Calculated properties

As measured, Mn2P2O7 (C2/m) has a density of 3.707 g/cm³. Mn2P2O7 [P21/c] was studied in DFT-LDA (remark: not the ground state), where its crystal density equals 3.934 g/cm3, its mean nearest-neighbor separation equals 1.629 Å, its unit-cell parameter a equals 4.500 Å, its unit-cell edge length b equals 10.12 Å, its lattice constant c equals 5.300 Å and its conventional unit-cell parameter β equals 97.14 degrees.

ZrMoCS [P63mc] (P3m1 order with 100% unlike pairs) was studied in GGA-PBEsol, where its crystal density equals 7.008 g/cm3 and its mean nearest-neighbor separation equals 2.294 Å.